Simulation summary

the second intermediate in the aqueous cleavage of the Si-N bond of Si(NHSiH3)2F-NHSiH3 (a cluster model of silicon nitride) by H2O2 (keeping its O-O bond) (3 further explicit waters, etchant at 1 mol/L, associative path; at this point: adduct) was studied in B3LYP-D4/C-PCM, where its silicon–nitrogen separation along the bond to the leaving group equals 1.724 Å, its length of the new Si-O bond equals 1.794 Å and its angle subtended at the central atom by the added group and the leaving group equals 88 degrees.